First-principles data

DFT-HSE06 gives substitutional H (H_{Si}) in Si (chemical potentials referenced to the elemental phases) (remark: not converged with the cell's size; not checked against measurements) an E_f(q = +1, EF = E_VBM) of 3.31 eV.
r2SCAN with HSE06 band edges gives interstitial Al in Dy2O3 in Ia-3 (in the growth that favours it most, with chemical potentials relative to the elements of -0.28 eV for Al) (remark: a lower state may be missing; an unsure finite-size correction; the guest's 4f shell is frozen; not checked against measurements) an E_f(q = +3, EF = E_VBM) of -8.66 eV and a formation energy with the Fermi level at midgap of -0.48 eV.
r2SCAN with HSE06 band edges predicts that Au in an interstitial position (Au_{i}) in monoclinic ZrO2 in P21/c, #14 (dopant-favourable growth limit, μ_Au − μ_Au(elemental) = 0 eV) (remark: a lower state may be missing; an unsure finite-size correction; not checked against measurements) has an E_f(q = +3, EF = E_VBM) of -1.81 eV.
r2SCAN with HSE06 band edges gives interstitial Zn in B4C in Cm (in the growth that favours it most, with chemical potentials relative to the elements of 0 eV for Zn) (remark: a lower state may be missing; an unsure finite-size correction; not checked against measurements) an E_f(q = -3, EF = E_VBM) of 16.80 eV.
DFT-HSE06 gives an Au dopant on a W site (Au_{W}) in tungstenite (WS2) in P63/mmc, #194 (chemical potentials referenced to the elemental phases) (remark: a lower state may be missing; a hybrid suits this metal reservoir poorly; not checked against measurements) an E_f(q = -2, EF = E_VBM) of 9.48 eV.
r2SCAN+rVV10 with HSE06 band edges gives Au on Sn's site in alpha-SnO in P4/nmm (in the growth that favours it most, with chemical potentials relative to the elements of -0.32 eV for Au and 0 eV for Sn) (remark: an unsure finite-size correction; not converged with the cell's size; not checked against measurements) an E_f(q = -1, EF = E_VBM) of 3.07 eV, an E_f(q = -2, EF = E_VBM) of 3.26 eV and a formation energy with the Fermi level at midgap of 2.93 eV.
r2SCAN+rVV10 with HSE06 band edges gives Sc on Mo's site in 2H-MoS2 in P63/mmc (in the growth that favours it most, with chemical potentials relative to the elements of -5.54 eV for Sc and -2.97 eV for Mo) (remark: the defect may not keep this charge in a larger cell; not checked against measurements) an E_f(q = +1, EF = E_VBM) of 3.15 eV.
r2SCAN with HSE06 band edges predicts that a Ga dopant on a Si site (Ga_{Si}) in 4H-SiC (2b site, 4-fold coordinated by C, average neighbour distance 1.89 Å, at the chemical potentials giving the lowest formation energy, μ_Ga = 0 eV and μ_Si = -0.59 eV referenced to the elements) (remark: not checked against measurements) has an E_f(q = 0, EF = E_VBM) of 2.36 eV, an E_f(q = -1, EF = E_VBM) of 2.73 eV and a formation energy with the Fermi level at midgap of 1.16 eV.
r2SCAN+rVV10 with HSE06 band edges predicts that a H dopant on a Se site (H_{Se}) in 2H-MoSe2 in P63/mmc, #194 (under the most favourable growth conditions for the dopant, Δμ_H = -0.71 eV and Δμ_Se = -1.13 eV relative to the elemental phases) (remark: the defect may not keep this charge in a larger cell; not checked against measurements) has an E_f(q = -2, EF = E_VBM) of 4.78 eV and an E_f(q = -3, EF = E_VBM) of 6.65 eV.
r2SCAN+rVV10 with HSE06 band edges gives Au in an interstitial position (Au_{i}) in 2H-WSe2 (dopant-favourable growth limit, μ_Au − μ_Au(elemental) = 0 eV) (remark: a lower state may be missing; not checked against measurements) an E_f(q = +1, EF = E_VBM) of 2.19 eV, an E_f(q = 0, EF = E_VBM) of 3.26 eV, an E_f(q = -1, EF = E_VBM) of 4.44 eV and a formation energy with the Fermi level at midgap of 2.94 eV.
r2SCAN with HSE06 band edges predicts that a Br dopant on an O site (Br_{O}) in anatase TiO2 in I41/amd, #141 (under the most favourable growth conditions for the dopant, Δμ_Br = -1.27 eV and Δμ_O = -3.99 eV relative to the elemental phases) (remark: an unsure finite-size correction; not checked against measurements) has an E_f(q = +7, EF = E_VBM) of -7.66 eV and an E_f(q = +6, EF = E_VBM) of -6.37 eV.
DFT-HSE06 predicts that a Ni dopant on a La site (Ni_{La}) in A-type La2O3 (chemical potentials referenced to the elemental phases) (remark: a hybrid suits this metal reservoir poorly; not checked against measurements) has an E_f(q = -2, EF = E_VBM) of 12.48 eV and an E_f(q = -3, EF = E_VBM) of 17.01 eV.